DFT results

When the reaction Mo((CH3)3CN)2(HN(CH3)2)(NH2)* → Mo((CH3)3CN)2(NH2)* + HN(CH3)2* on Mo/N-terminated β-Mo2N(001) is calculated with RPBE//rev-vdW-DF2 (remark: the program warned about an electronic state; the barrier may be too low, as DFT didn't follow the whole path), the forward activation barrier from the adsorbed reactant is 0.44 eV.
We ran rev-vdW-DF2 on the reaction CH3C* → CH3* + C* on Rh(211) and found that its r‡(C–C), breaking bond is 2.00 Å, its ν‡ (magnitude of the imaginary frequency, fixed slab) is 404 cm⁻¹, its total net Bader charge of the adsorbed species in the TS geometry is -0.40 e and its ZPVE correction to the forward barrier height is -0.09 eV.
When an isolated neutral As–Sb atom pair (lowest-energy state found, zero impact parameter, as a function of c.m. collision energy) is calculated with scalar-relativistic Hartree-Fock (remark: not checked against measurements), the classical turning point at 1 eV is 2.022 Å, the classical turning point at 3 eV is 1.893 Å, the classical turning point at 10 eV is 1.683 Å, the classical turning point at 30 eV is 1.443 Å, the classical turning point at 100 eV is 1.151 Å and the classical turning point at 300 eV is 0.908 Å.
When a surface Ru atom (bonded to 9 Ru, and to Cl of the adsorbate; level with the adsorbate-free surface's top heavy atom; one of 5 alike) beside reacted SiMeCl3 (split into CH3Cl2Si (on Ru) and Cl (on Ru)) on clean Ru(0001) surface (surface coverage 0.99 nm⁻²) is calculated with r2SCAN+rVV10 (remark: other products may be lower), the shortest Ru–Ru bond length is 2.58 Å, the maximum bond distance r_max(Ru–Ru) is 2.74 Å and the surface–adsorbate Ru–Cl bond length is 2.45 Å.
When the band of the Si-Cl stretch of Cl bonded to Si (mixed with the motion of the slab's own bonds; one mode per cell) at the reacting site after the step BCl3(g) → BCl2* + Cl* (at the two atoms of one dimer (bare Si and bare Si)) on otherwise H-covered Si(001)-2×1 (2.4 nm² cell) is calculated with rev-vdW-DF2 (remark: not checked against measurements; the product may have lower forms), the infrared intensity per cell for polarization perpendicular to the surface is 16 km/mol.
When cyclo[CH2CH2CH2CHCH] on Si-terminated tetragonal MoSi2(112) is calculated with RPBE//rev-vdW-DF2 (remark: the same calculation in rev-vdW-DF2 missed its lab check), the ΔE_ads (negative for stable adsorption) is -0.41 eV and the ΔE_form (ref. CH4(g) and H2(g)) is 4.96 eV.
We ran optB88-vdW//rev-vdW-DF2 on the surface reaction Ir(CH2CHCH2)3* → Ir(CH2CHCH2)2(CH2CCH2)* + H* on the Si-terminated IrSi(011) surface (axes b < a < c) (remark: this method puts whole depositions too far uphill) and found that its energy of reaction with all species adsorbed separately is -0.86 eV.
When the point defect Mg_Hf in monoclinic HfO2 (net magnetization 1 μB (q = +1), 0 μB (q = 0)) is calculated with HISS (remark: the same atoms are lower as another defect; such barriers missed their lab check, and real ones can be far lower), the height of the crossing point above the initial-state minimum in the configuration coordinate diagram, electron capture at q = +1 is 2.35 eV.
We ran rev-vdW-DF2//r2SCAN+rVV10 on the reaction Hf(OtBu)4 → C16H35HfO4* + H* (by C-H scission; Hf(OtBu)4 = tetrakis(tert-butoxo)hafnium) at a full inhibitor layer of butanethiol (bound by BuSH → C4H9* + S* + ½ H2; 2.7 per nm²) on clean W(110) surface (1.48 nm² periodic slab model) (remark: not checked against measurements; an unconfirmed saddle; the inhibitors move aside, over an unknown barrier) and found that its saddle-point energy relative to the isolated reactants is 0.95 eV, its transition-state energy relative to the adsorbed state is 1.75 eV and its change in transition-state energy on inhibition, inhibited minus uninhibited, most favourable site on each surface is 3.18 eV.
We ran rev-vdW-DF2 on r2SCAN+rVV10 geometries on a single Nb atom on unsupported graphene with a 5-7-7-5 Stone-Wales defect (remark: the same calculation in r2SCAN+rVV10 missed its lab check) and found that its binding energy at the global-minimum site with respect to the free atom, positive if bound is 3.68 eV, its transition-state energy for penetration relative to the free atom is -0.16 eV, its energy change from an adatom on the pristine sheet to the most stable site is -2.21 eV and its ΔETS for passing through the sheet (ref. adatom on pristine sheet) is 1.31 eV.
When Hf0.5Zr0.5O2:(Ga,Ta) in the polar Pca2₁ phase, on 6.25% and 6.25% of cation sites respectively (fully relaxed Hf14Zr14Ga2Ta2O64 supercell, one special quasi-random structure) is calculated with DFT (PBEsol), the mean static relative permittivity at constant strain is 25.0, the εaa(0) at fixed strain, a being the long axis is 21.2, the static dielectric tensor component ε22 at constant strain is 27.8 and the clamped static relative permittivity along the polar axis c is 26.0.
When the point defect O_C in 4H-SiC (space group P6_3mc) (k-type C site, M = 1 μB (q = +1), M = 0 μB (q = 0), metastable structure at q = +1) is calculated with HISS (remark: such values missed their lab check), the vertical emission energy for recombination of a conduction band electron with the defect in charge state +1 is 0.41 eV, the vertical photoionization energy for electron emission from charge state 0 is 2.67 eV, the vertical emission energy for radiative capture of a hole by the defect in charge state 0 is 1.01 eV and the Franck-Condon photoionization energy for hole release from charge +1 is 3.27 eV.
When a Zn atom (bonded to 4 O; 3.47 Å from the defect) at an O vacancy holding two H (charge 0; as two H on metals; the missing O was bonded to 1 In and 2 Ga; nearest metals Ga at 1.6 Å, In at 2.2 Å, Ga at 2.5 Å, Zn at 2.9 Å and Ga at 3.6 Å) in reduced-density amorphous InGaZnO4 (ρ = 5.53 g cm⁻³) is calculated with LAK on r2SCAN geometries (remark: such values missed their lab check; a learned potential made the glass), the ⁶⁷Zn quadrupolar coupling constant C_Q is -13.7 MHz.
When the point defect Si_Mo in cubic Mo (space group Im-3m) is calculated with DFT (r2SCAN) (remark: not checked against measurements), the solution energy of Si relative to bulk Si is -0.52 eV.
When polar orthorhombic (Pca21) Hf0.5Zr0.5O2 (one Hf16Zr16O64 quasi-random supercell as a single-domain (011) film, equibiaxial strain of +3%, Voigt axes set with 1 on the long axis and 3 on the polarization vector counted from the fluorite structure) is calculated with DFT (PBEsol) (remark: not checked against measurements), the effective piezoelectric coefficient d33,f of a clamped film along the film normal is -3.77 pm/V.
When RuO4 adsorbed on a full inhibitor layer of 1,2,4-triazole (bound by triazole → C2H2N3* + ½ H2; 5.6 per nm²), less one molecule per cell, on clean (100) surface of TiN (1.78 nm² periodic slab model) is calculated with r2SCAN+rVV10, the d_min(O_molecule–Ti_surface) is 1.76 Å, the vertical position of the precursor's Ru atom relative to the topmost non-hydrogen atom of the unperturbed layer, positive above is -1.1 Å and the Bader charge of the adsorbate is -1.98 e.
When gaseous BeCl2 (name: beryllium dichloride) is calculated with ωB97X-D3(BJ), the vibrational zero-point energy is 0.125 eV.
When AlCl3 adsorbed on bare monoclinic ZrO2(001) (coverage 0.93 per nm², reacted: split into AlCl2 (on O and Zr) and Cl (on Zr), 1 Al-Cl bond opened) is calculated with ωB97M-V//r2SCAN+rVV10 (remark: not checked against measurements; counts from the monomer, though the vapour can be largely dimers; the surface is metastable, as it has a lower form; other products may be lower), the ΔE_ads, reactive, from the gas phase (exothermic < 0) is -5.17 eV.
We ran PBE0-D3(BJ)//ωB97X-D3(BJ) on the gas-phase abstraction Ir(acac)(CO)2 + NH2 → Ir(CH3C(O)CHC(CH2)O)(CO)2 + NH3 (acac: acetylacetonate) (remark: the same calculation in ωB97M-V missed its lab check on transition metals' reaction enthalpies) and found that its enthalpy change of the reaction at 298 K is -56.1 kJ mol⁻¹.
When the H_i-V_O associate in sinoite (Si2N2O) (charge -2, spin 1/2, about C1 symmetry, nucleus: N with 3 Si at 1.68 to 1.89 Å, 1.89 Å from the atom with the most spin) is calculated with r2SCAN on HSE06 geometries (remark: in a test radical the isotropic part was over 25% off the all-electron value), the isotropic ¹⁴N hfcc is 27.1 MHz and the ¹⁴N anisotropic hyperfine constant b (A∥ = a + 2b) is 1.91 MHz.
When Ca/Hf co-doped rocksalt Al0.75Sc0.25N with 2.08% Ca and 2.08% Hf on the cation sites (fully relaxed Al34Sc12HfCaN48 supercell, one special quasi-random structure) is calculated with r2SCAN+rVV10, the effective coordination number of aluminum is 5.8, the average length of bonds to Al is 2.066 Å, the effective coordination number of scandium is 5.9, the average length of bonds to Sc is 2.160 Å, the effective coordination number of calcium is 5.9 and the average length of bonds to Ca is 2.230 Å.
We ran transition-state theory on r2SCAN+rVV10 on the etch step *IrF2 + *F → IrF3(g) (the Ir is an adatom, and takes F from the terrace) on Ir(111) with 1.0 F/nm² on the terrace (in-plane supercell area: 1.02 nm2) (remark: not checked against measurements; a higher saddle may lie on the way; the products lie above the transition state; the saddle may be that of another motion) and found that its log10 k for crossing the barrier at 25 °C (k in s⁻¹) is 10.3, its log10 k for crossing the barrier at 250 °C (k in s⁻¹) is 11.2 and its log10 k for crossing the barrier at 600 °C (k in s⁻¹) is 11.7.
We ran r2SCAN + Boltzmann transport with a constant mean free path on tetragonal YIr4B4 (space group P4_2/n) (structure optimized with r2SCAN) (remark: not checked against measurements) and found that its orbital magnetoresistance with the field perpendicular to the current (three-axis average, field × mean free path = 100 T nm) is 2.5 %, its orbital magnetoresistance with the field perpendicular to the current (three-axis average, field × mean free path = 1000 T nm) is 59 %, its orbital LMR at B × MFP = 100 T nm (mean of three axes) is 1.1 % and its orbital LMR at B × MFP = 1000 T nm (mean of three axes) is 29 %.
We ran RPBE//rev-vdW-DF2 on an adlayer of atomic O on Al-terminated Al3Ti(110) (1.4 nm² cell) (remark: not checked against measurements; the surface itself rearranges; lies above a mixture of thinner and denser layers in rev-vdW-DF2) and found that its mean formation energy per adsorbate at 8.6 per nm², against O2(g) is -3.73 eV and its mean formation energy per adsorbate at 10.7 per nm², against O2(g) is -3.81 eV.
We ran r2SCAN+rVV10 on a Pbcn Hf0.5Zr0.5O2 (111) slab in vacuum (5 cation layers) (indices based on a 4.9 × 5.7 × 5.2 Å unit cell, layered Hf/Zr ordering, 4 adsorbed H2O per face, 48 Å² surface cell) (remark: not checked against measurements; some molecules are loosely bound and turn easily; sensitive to the arrangement of H; the k-mesh can miss a band edge) and found that its bulk-based electron affinity of the surface with the higher vacuum level is 2.21 eV and its electron affinity χ of the lower-E_vac face, referenced to the bulk conduction band minimum is 1.46 eV.
We ran transition-state theory on HSE06-D3(BJ)//r2SCAN+rVV10 on the reaction O-[C2H6ClSi]* + MoCl5 → O-MoCl4* + [C2H6ClSi]Cl at a full inhibitor layer of dichlorodimethylsilane (bound by SiMe2Cl2 + H* → SiC2H6Cl* + HCl; 3.6 per nm²) on amorphous Al2O3 with 7.2 OH/nm² (1.11 nm² slab cell, gas phase at 10 Pa) (remark: not checked against measurements; from a constrained structure, not a true saddle; one patch of a glass that a learned potential made; the final products' energy is unknown; the slab has a lower form; with estimated vibrations) and found that its log10 of the net rate per site in s⁻¹ at 250 °C, ignoring competing reactions is -30.8, its log10 of the net rate per site in s⁻¹ at 400 °C, ignoring competing reactions is -24.5 and its log10 of the net rate per site in s⁻¹ at 550 °C, ignoring competing reactions is -20.4.
We ran a mean-field microkinetic model on optB88-vdW//rev-vdW-DF2 (worse than guessing on published processes) on thermal ALD of Ni2Si on Ni-terminated δ-Ni2Si(100) (b < a < c setting) using NiCl2 followed by SiH4 (doses: 10 Pa for 2 s then 100 Pa for 10 s, with 5 s purges) (remark: this model missed its lab check; growth from the precursor alone may be false; some by-products' volatility is assumed; saturation is unsure, as dense layers rebuild the surface; unlimited, CVD-like growth from an endless supply of gas, off the film's composition; the amount may depend on the film's assumed reach) and found that its net Ni deposition per ALD cycle at 400 °C is 47 atoms/nm² and its net Si deposition per ALD cycle at 400 °C is 94 atoms/nm².
We ran DFT (r2SCAN) on the Σ97 (940)[001] symmetric tilt grain boundary in fcc Al and found that its largest interstitial void radius, measured to the nearest nucleus is 2.38 Å.
We ran optB88-vdW//rev-vdW-DF2 on the reaction CH3CH(CH2)NC(CH3)NC(CH2)CH2* → CH3C(N)NC(CH2)CH2* + CH3CHCH2* on Cu(111) (remark: the same calculation in rev-vdW-DF2 missed its lab check) and found that its forward activation barrier from the adsorbed reactant is 1.27 eV.
When a C atom (bonded to 3 H and N, and to Ru of the surface; one of 2 alike) of intact adsorbed Sn(NMe2)4 on bare RuAl (110) substrate (surface coverage 1.00 nm⁻²) is calculated with r2SCAN on r2SCAN+rVV10 geometries (remark: partly dissociated, with a bond stretched by over 18%; at best metastable, as a reacted form is lower), the ground-state QTAIM charge of C is 0.29 e, the q_Bader(C) with the core hole (hole charge included) is -0.78 e and the extra electrons in the adsorbate's Bader volumes with the core hole relative to the ground state (overestimate of charge transfer) is 0.67.
We ran DFT (r2SCAN) on an In atom (bonded to 6 O; 2.63 Å from the defect) at interstitial H (charge +1; as a hydroxyl; nearest metals In at 2.6 Å, In at 2.6 Å, In at 2.7 Å, In at 2.8 Å and Zn at 3.5 Å) in amorphous multicomponent oxide with In, Ga and Zn cations in a mole ratio of 5:1:6 (remark: such values missed their lab check, which had only other elements; a learned potential made the glass; includes a lasting rearrangement of the glass) and found that its C_Q(¹¹⁵In) is -194 MHz and its ηQ is 0.75.
When an O vacancy (charge +1; the missing O was bonded to 2 Ga and 2 Zn; nearest metals Ga at 2.0 Å, Ga at 2.1 Å, Zn at 2.5 Å, Zn at 2.7 Å and Ga at 3.1 Å) in amorphous Ga-Zn mixed oxide with a molar Ga-to-Zn ratio of 5:1 is calculated with DFT (r2SCAN) (remark: not checked against measurements; a learned potential made the glass; this form is never the stable one in HSE06), the standard deviation σ of the entire In, Ga and H hyperfine pattern in ESR is 155.9 mT, the rms EPR linewidth ΔB_rms (whole pattern, In, Ga and H hyperfine structure, top-contributing nucleus left out) is 9.5 mT and the participation ratio (PR) of the spin density as a fraction of a roughly 170-atom cell is 0.029.